Calculated properties

transition-state theory with Eckart tunneling on PBE0-D3(BJ)//ωB97X-D3(BJ) predicts that the gas-phase insertion pathway from YCl3 + SiF2 to Y(SiClF2)Cl2 (remark: the same calculation in ωB97M-V missed its lab check on rates; overstated, as the saddle lies below the reactants; may be far slower at low pressure) has a log10 of the rate constant in cm³ molecule⁻¹ s⁻¹ (100 °C, high-pressure limit) of -10.6, a log10 of the rate constant in cm³ molecule⁻¹ s⁻¹ (200 °C, high-pressure limit) of -11.4, a log10 of the rate constant in cm³ molecule⁻¹ s⁻¹ (300 °C, high-pressure limit) of -11.9 and a log10 of the rate constant in cm³ molecule⁻¹ s⁻¹ (400 °C, high-pressure limit) of -12.2.
transition-state theory with Eckart tunneling on PW6B95-D3(BJ)//ωB97X-D3(BJ) gives SiHCl2NH2 + NH3 → SiHCl(NH2)2 + HCl (gas-phase protonolysis) (remark: the same calculation in ωB97M-V missed its lab check on rates) a log10 of the rate constant in cm³ molecule⁻¹ s⁻¹ (100 °C, high-pressure limit) of -17.7, a log10 of the rate constant in cm³ molecule⁻¹ s⁻¹ (200 °C, high-pressure limit) of -17.0, a log10 of the rate constant in cm³ molecule⁻¹ s⁻¹ (300 °C, high-pressure limit) of -16.4 and a log10 of the rate constant in cm³ molecule⁻¹ s⁻¹ (400 °C, high-pressure limit) of -16.0.
transition-state theory with Eckart tunneling on ωB97M-V//ωB97X-D3(BJ) gives the gas-phase oxidative addition Ru(cod)(CO)2 + CH3CH2I → Ru(C2H5)(cod)I(CO)2 (cod: 1,5-cyclooctadiene) (remark: this method missed its lab check on rates; may be far slower at low pressure; backside and radical paths weren't searched) a log10 of the rate constant in cm³ molecule⁻¹ s⁻¹ (100 °C, high-pressure limit) of -25.2, a log10 of the rate constant in cm³ molecule⁻¹ s⁻¹ (200 °C, high-pressure limit) of -23.3, a log10 of the rate constant in cm³ molecule⁻¹ s⁻¹ (300 °C, high-pressure limit) of -22.0 and a log10 of the rate constant in cm³ molecule⁻¹ s⁻¹ (400 °C, high-pressure limit) of -21.1.
transition-state theory with Eckart tunneling on ωB97M-V//ωB97X-D3(BJ) predicts that the gas-phase ligand exchange GaF3 + Si(CH3)3(N(CH3)2) → Ga(N(CH3)2)F2 + SiF(CH3)3 (remark: not checked against measurements; overstated, as the saddle lies below the reactants) has a log10 of the rate constant in cm³ molecule⁻¹ s⁻¹ (100 °C, high-pressure limit) of -9.5, a log10 of the rate constant in cm³ molecule⁻¹ s⁻¹ (200 °C, high-pressure limit) of -9.5, a log10 of the rate constant in cm³ molecule⁻¹ s⁻¹ (300 °C, high-pressure limit) of -9.9 and a log10 of the rate constant in cm³ molecule⁻¹ s⁻¹ (400 °C, high-pressure limit) of -10.7.
transition-state theory with Eckart tunneling on ωB97M-V//ωB97X-D3(BJ) gives TaI5 + CH3CH2OH → Ta(CH3CH2O)I4 + HI (gas-phase protonolysis) (remark: this method missed its lab check on rates) a log10 of the rate constant in cm³ molecule⁻¹ s⁻¹ (100 °C, high-pressure limit) of -13.4, a log10 of the rate constant in cm³ molecule⁻¹ s⁻¹ (200 °C, high-pressure limit) of -13.7, a log10 of the rate constant in cm³ molecule⁻¹ s⁻¹ (300 °C, high-pressure limit) of -13.9 and a log10 of the rate constant in cm³ molecule⁻¹ s⁻¹ (400 °C, high-pressure limit) of -14.0.
transition-state theory with Eckart tunneling on PBE0-D3(BJ)//ωB97X-D3(BJ) gives MoCl5 + HBr → MoBrCl4 + HCl (gas-phase protonolysis) (remark: the same calculation in ωB97M-V missed its lab check on rates) a log10 of the rate constant in cm³ molecule⁻¹ s⁻¹ (100 °C, high-pressure limit) of -15.0, a log10 of the rate constant in cm³ molecule⁻¹ s⁻¹ (200 °C, high-pressure limit) of -14.7, a log10 of the rate constant in cm³ molecule⁻¹ s⁻¹ (300 °C, high-pressure limit) of -14.5 and a log10 of the rate constant in cm³ molecule⁻¹ s⁻¹ (400 °C, high-pressure limit) of -14.3.
transition-state theory with Eckart tunneling on CCSD(T)//ωB97X-D3(BJ) predicts that gas-phase SiH4 activation by Pt(CH2CHCH2)2 through oxidative addition to yield PtH(CH2CHCH2)2(SiH3) (remark: the same calculation in ωB97M-V missed its lab check on rates; may be far slower at low pressure; its basis overbinds saddles with such heavy atoms, so the barrier is probably too low) has a log10 of the rate constant in cm³ molecule⁻¹ s⁻¹ (100 °C, high-pressure limit) of -18.2, a log10 of the rate constant in cm³ molecule⁻¹ s⁻¹ (200 °C, high-pressure limit) of -17.1, a log10 of the rate constant in cm³ molecule⁻¹ s⁻¹ (300 °C, high-pressure limit) of -16.3 and a log10 of the rate constant in cm³ molecule⁻¹ s⁻¹ (400 °C, high-pressure limit) of -15.7.
transition-state theory with Eckart tunneling on PW6B95-D3(BJ)//ωB97X-D3(BJ) predicts that the gas-phase protolysis Cu(acac)2 + (CH3)2NNH2 → Cu(CH3N(CH3)NH)(acac) + Hacac (Hacac: acetylacetone (enol), acac: acetylacetonate) (remark: the same calculation in ωB97M-V missed its lab check on rates) has a log10 of the rate constant in cm³ molecule⁻¹ s⁻¹ (100 °C, high-pressure limit) of -21.9, a log10 of the rate constant in cm³ molecule⁻¹ s⁻¹ (200 °C, high-pressure limit) of -20.4, a log10 of the rate constant in cm³ molecule⁻¹ s⁻¹ (300 °C, high-pressure limit) of -19.5 and a log10 of the rate constant in cm³ molecule⁻¹ s⁻¹ (400 °C, high-pressure limit) of -18.8.